First-principles data

Formula  Symmetry  System  Theory  Remark  Result
tetragonal WO3  P4/nmm  -  PET-MAD-S 1.6 (machine-learned potential)  -  Voigt–Reuss–Hill shear modulus 85.62 GPa; Young's modulus E in the Hill approximation 215.0 GPa; elastic stiffness coefficient c11 308.7 GPa; elastic stiffness coefficient c12 168.5 GPa; elastic stiffness coefficient c13 82.61 GPa; elastic stiffness coefficient c33 156.8 GPa
CaSnS2  Cmmm  -  PBEsol  -  Voigt–Reuss–Hill shear modulus 33.12 GPa; Young's modulus E in the Hill approximation 84.23 GPa; maximum zone-centre vibrational frequency of the computational cell 238.7 cm⁻¹; Poisson's ratio from the Hill-averaged bulk and shear moduli 0.272; polycrystalline P-wave velocity 5.137 km s⁻¹; isotropic aggregate V_S 2.877 km s⁻¹
Al3Ga3PAs5  P3m1  -  GFN1-xTB (tight binding)  -  Voigt–Reuss–Hill shear modulus 29.70 GPa; Young's modulus E in the Hill approximation 76.32 GPa; elastic stiffness coefficient c11 102.5 GPa; elastic stiffness coefficient c12 38.03 GPa; elastic stiffness coefficient c13 35.15 GPa; elastic stiffness coefficient c33 110.7 GPa
ordered Sn0.5Si0.5O2  Cmmm  -  r²SCAN  -  Voigt–Reuss–Hill shear modulus 141.4 GPa; Young's modulus E in the Hill approximation 359.2 GPa; Poisson's ratio from the Hill-averaged bulk and shear moduli 0.270; polycrystalline P-wave velocity 8.721 km s⁻¹; isotropic aggregate V_S 4.894 km s⁻¹
RuAs2  Pnnm  constrained to the FeAs2 lattice  PET-MAD-S 1.6 (machine-learned potential)  -  Voigt–Reuss–Hill shear modulus 138.9 GPa; Young's modulus E in the Hill approximation 352.4 GPa
ZrSiSe  P4/nmm  -  r²SCAN  doubtful  Voigt–Reuss–Hill shear modulus 72.76 GPa; Young's modulus E in the Hill approximation 177.6 GPa; elastic stiffness coefficient c11 239.2 GPa; elastic stiffness coefficient c12 64.01 GPa; elastic stiffness coefficient c13 76.25 GPa; elastic stiffness coefficient c33 107.2 GPa
GeHfCSn  P3m1  -  PET-OMAD-S (machine-learned potential)  -  Voigt–Reuss–Hill shear modulus 41.43 GPa; Young's modulus E in the Hill approximation 109.1 GPa; elastic stiffness coefficient c11 145.8 GPa; elastic stiffness coefficient c12 65.32 GPa; elastic stiffness coefficient c13 65.12 GPa; elastic stiffness coefficient c33 229.8 GPa
CrMoW3N5  P3m1  -  SevenNet-l3i5 (machine-learned potential)  -  Voigt–Reuss–Hill shear modulus 74.37 GPa; Young's modulus E in the Hill approximation 208.4 GPa; elastic stiffness coefficient c11 500.0 GPa; elastic stiffness coefficient c12 313.8 GPa; elastic stiffness coefficient c13 221.7 GPa; elastic stiffness coefficient c33 662.0 GPa
MoRh3  Pm-3m  on the lattice of NbRh3  MACE-MPA-0 (machine-learned potential)  -  Voigt–Reuss–Hill shear modulus 143.2 GPa; Young's modulus E in the Hill approximation 356.2 GPa; elastic stiffness coefficient c11 388.1 GPa; elastic stiffness coefficient c12 153.6 GPa; elastic stiffness coefficient c44 163.7 GPa; Poisson's ratio from the Hill-averaged bulk and shear moduli 0.244
AlPtTa3Nb3  R3  -  SevenNet-l3i5 (machine-learned potential)  -  Voigt–Reuss–Hill shear modulus 46.91 GPa; Young's modulus E in the Hill approximation 130.1 GPa; elastic stiffness coefficient c11 251.4 GPa; elastic stiffness coefficient c12 157.7 GPa; elastic stiffness coefficient c13 167.6 GPa; elastic stiffness coefficient c33 242.3 GPa
GeSi3  P-4m2  -  GFN1-xTB (tight binding)  -  Voigt–Reuss–Hill shear modulus 42.53 GPa; Young's modulus E in the Hill approximation 108.6 GPa; elastic stiffness coefficient c11 143.8 GPa; elastic stiffness coefficient c12 38.56 GPa; elastic stiffness coefficient c13 60.26 GPa; elastic stiffness coefficient c33 123.0 GPa
ZnHgSeTe  Pmm2  -  PET-OMat-S (machine-learned potential)  -  Voigt–Reuss–Hill shear modulus 17.61 GPa; Young's modulus E in the Hill approximation 46.39 GPa; Poisson's ratio from the Hill-averaged bulk and shear moduli 0.317; polycrystalline P-wave velocity 3.171 km s⁻¹; isotropic aggregate V_S 1.642 km s⁻¹; Θ_D (elastic) 176.1 K